{"compound": "InGaZnO₄ (amorphous)", "system": "O atom (neighbours Ga at 1.81 Å (which has 4 O), Zn at 1.86 Å (3 O), Zn at 2.03 Å (4 O); 3.14 Å from the defect) at an O vacancy (charge 0; the missing O was bonded to 1 In, 1 Ga and 1 Zn; nearest metals In at 1.6 Å, Ga at 1.7 Å, Zn at 2.2 Å, Zn at 3.0 Å and Ga at 3.6 Å)", "method": "LAK ΔSCF on r²SCAN geometries", "remark": "not checked against measurements; a learned potential made the glass", "core-electron binding energy shift ΔCEBE of O 1s from the O mean in the defect-free film [eV]": -0.22}
{"compound": "amorphous SiO₂ capped with amorphous Al₂O₃", "system": "O atom (bonded to 1 Si at 1.72 Å and 2 Al at 1.83 to 1.85 Å; 4.2 Å from the defect's centre; 1.3 Å into the amorphous Al2O3 from the interface) at an O vacancy with added F (charge -1; 1.1 Å into the amorphous Al2O3 from the interface) in a stack", "method": "r²SCAN ΔSCF on HSE06 geometries", "remark": "atoms' shifts narrowly missed their lab check; one small model of the interface; atoms move off their sites", "ΔEB(O 1s) relative to the same atom in the defect-free system [eV]": -0.98}
{"compound": "α-cristobalite SiO₂(101) surface with 4.9 single silanol groups per nm²", "system": "O atom (in C4H11O2Si; bonded to H and Si; accepting an H bond from O, donating an H bond to O) of the adsorbed product of the step O-Si(nPr)(OMe)2* + H2O → O-Si(nPr)(OH)(OMe)* + MeOH (earlier: Si(nPr)(OMe)3 binds at O-H and loses OMe as MeOH), adsorbate coverage of 0.61 per nm²", "method": "r²SCAN ΔSCF on r²SCAN+rVV10 geometries", "remark": "not checked against measurements; the product may have lower forms", "O 1s binding energy shift relative to O bonded to 2 H in gas-phase H₂O [eV]": -1.57, "initial-state term of ΔEB(O 1s) relative to O attached to 2 H in H₂O gas [eV]": 0.57, "final-state relaxation contribution to the O 1s chemical shift from oxygen bonded to 2 hydrogen atoms in the free H₂O molecule [eV]": -2.14}